BeO (space group F-43m), (110) surface, 10.8 Å film / Tersoff (force field) / surface energy: 0.9 J/m²